DFT (PBEsol) run on SrLa2Ag2Al7 (No. 12), Cd-on-Ag substitution (Cd_Ag), 1 out of 6 finished: substitution energy = 0.27 eV
r2SCAN meta-GGA run on SrAu2ZnGa (I-4m2), In substituting for Ga, 1 in 5 finished: density of states within about 0.4 eV of the Fermi level = 0.441 states/eV per atom
r2SCAN meta-GGA run on Cu2GeS3 (Imm2), (100) surface, 3.7 Å film finished: surface energy = 0.37 J/m²
HISS run on Ca3RhCu (No. 59), (001) facet, thickness t = 12.9 Å (remark: doubtful: it includes the strain energy of another functional's geometry) finished: surface energy = 0.52 J/m²